{"compound": "B1 Cu1 Hg2 S4", "space_group": "I-4", "system": "(100) face, 13.6 Å slab", "method": "HSE12+SOC", "IP [eV]": 6.45}